According to PBE0-D3(BJ)/SMD//B3LYP-D4, H<sub>2</sub>PO<sub>4</sub>⁻-mediated Si–N bond breaking in the Si(NHSiH<sub>3</sub>)(OH)<sub>2</sub>-NHSiH<sub>3</sub> cluster model of silicon nitride in water (3 additional explicit water molecules, 1 M etchant, associative mechanism) (remark: this method missed its lab check; ωB97M-V's Si-N barriers are far below those from measured etch rates) has a Gibbs free energy barrier at 25 °C (largest rise from the reactants or any preceding minimum) of 54.8 kJ mol⁻¹ and a log10(k<sub>Eyring</sub>/s⁻¹) per bond at 25 °C with 1 mol/L etchant of 3.2.